Calculated properties

trigonal MgScB (space group P-3m1) by DFT-r2SCAN -> formation energy per atom -0.45 eV per atom